{"compound": "Si(100)-(2×1):H surface (initially one H per dimer atom) with HF added at a coverage of 1.7 nm⁻²", "system": "recoil ejection of H from the surface, H recoil perpendicular to and away from the surface, outermost site, 1 H–Si surface bond, cell area 1.18 nm², 0 K", "method": "HSE06 on r²SCAN geometries", "remark": "the same calculation in r2SCAN missed its lab check on differences between elements' cohesive energies", "frozen-atom removal energy (to take neutral H far away with every atom frozen) [eV]": 3.48}
{"compound": "surface obtained by adding 14.3 N atoms per nm² to bare Mo(110)", "system": "recoil ejection of N from the surface, outermost surface N, 2-fold coordinated to Mo, kicked straight out along the normal, lateral cell area 0.84 nm², 0 K", "method": "r²SCAN", "remark": "this method missed its lab check on differences between elements' cohesive energies", "frozen-atom removal energy (to take neutral N far away with every atom frozen) [eV]": 6.84}
{"compound": "Si0.5Ge0.5(100)-(2×1):H surface (initially one H per dimer atom) with HCl added at a coverage of 4.9 nm⁻²", "system": "recoil ejection of H from the surface, outward normal impulse on the hydrogen atom, bound to 1 surface germanium atom and recessed 1.98 Å from the highest atom, 1.22 nm² simulation cell at 0 K", "method": "RPBE on r²SCAN geometries", "remark": "not checked against measurements", "frozen-atom removal energy (to take neutral H far away with every atom frozen) [eV]": 3.00}
{"compound": "(100) surface of TiN, initially bare, with 8.4 hydrogen atoms added per square nanometer", "system": "recoil ejection of NH3 from the surface, COM kick to NH3 along the outward normal, 1 N-Ti bond to slab, group's N at depth 0.65 Å from topmost atom, A_cell = 0.71 nm², T = 0 K", "method": "r²SCAN", "remark": "not checked against measurements", "frozen-atom removal energy (to take neutral NH3 far away with every atom frozen) [eV]": 1.51}
{"compound": "reconstructed OH-terminated amorphous Al2O3 after addition of HCl at 0.9 per nm²", "system": "recoil ejection of AlCl from the surface, kick along the outward normal to the group fragment of 1 Al and 1 Cl as a whole, which has 4 Al-O bonds to the surface and whose Al lies 2.50 Å below the highest atom, 1.11 nm² cell at 0 K", "method": "r²SCAN", "remark": "not checked against measurements; a learned potential made the glass", "frozen-atom removal energy (to take neutral fragment of 1 Al and 1 Cl far away with every atom frozen) [eV]": 12.46}
{"compound": "initially bare Ge(100), with buckled dimers (p(2×2)), then modified (added HCl: 4.7 per nm²)", "system": "recoil ejection of H from the surface, kick along the outward normal to the H atom, which has 1 H-Ge bond to the surface and lies 0.50 Å below the highest atom, 1.28 nm² cell at 0 K", "method": "PBEsol on r²SCAN geometries", "remark": "the same calculation in r2SCAN missed its lab check on differences between elements' cohesive energies", "frozen-atom removal energy (to take neutral H far away with every atom frozen) [eV]": 3.24}
{"compound": "m-HfO2(001) (bare, reconstructed)", "system": "recoil ejection of O from the surface, O atom 2.13 Å below the topmost atom, with 4 O-Hf bonds to the surface, recoil along the outward surface normal, 1.06 nm² cell, 0 K", "method": "r²SCAN", "remark": "not checked against measurements", "frozen-atom removal energy (to take neutral O far away with every atom frozen) [eV]": 9.70}
{"compound": "monolayer of MoS2, then modified (added F: 5.7 per nm²)", "system": "recoil ejection of MoF6S2 from the surface, kick along the outward normal to the group MoF6S2 as a whole, which has 1 Mo-S bond to the surface and whose Mo lies 2.59 Å below the highest atom, 1.40 nm² cell at 0 K", "method": "RPBE on r²SCAN geometries", "remark": "not checked against measurements", "frozen-atom removal energy (to take neutral MoF6S2 far away with every atom frozen) [eV]": 0.05}
{"compound": "restructured form of amorphous InGaZnO4 with OH, subsequently with OH swapped for Cl at 3.4/nm²", "system": "recoil ejection of InCl from the surface, whole InCl group kicked along the outward surface normal, 4 In–O bonds to the surface, group's In atom 1.89 Å below the topmost atom, 1.16 nm² cell, 0 K", "method": "PBEsol on r²SCAN geometries", "remark": "not checked against measurements; a learned potential made the glass", "frozen-atom removal energy (to take neutral InCl far away with every atom frozen) [eV]": 7.69}
{"compound": "fluorinated bixbyite In2O3(111), with 10.1 F per nm²", "system": "recoil ejection of F from the surface, F recoil perpendicular to and away from the surface, outermost site, 1 F–In surface bond, cell area 1.78 nm², 0 K", "method": "RPBE on r²SCAN geometries", "remark": "not checked against measurements", "frozen-atom removal energy (to take neutral F far away with every atom frozen) [eV]": 3.82}
{"compound": "rearranged form of amorphous Si3N4 with F and NH", "system": "recoil ejection of Si from the surface, kick along the outward normal to the Si atom, which has 4 Si-N bonds to the surface and lies 1.73 Å below the highest atom, 1.16 nm² cell at 0 K", "method": "HSE06 on r²SCAN geometries", "remark": "not checked against measurements; a learned potential made the glass", "frozen-atom removal energy (to take neutral Si far away with every atom frozen) [eV]": 15.31}
{"compound": "surface obtained by adding 14.2 F atoms per nm² to bare W(110)", "system": "recoil ejection of F from the surface, outermost surface F, 2-fold coordinated to W, kicked straight out along the normal, lateral cell area 0.85 nm², 0 K", "method": "r²SCAN", "remark": "this method missed its lab check on differences between elements' cohesive energies", "frozen-atom removal energy (to take neutral F far away with every atom frozen) [eV]": 5.31}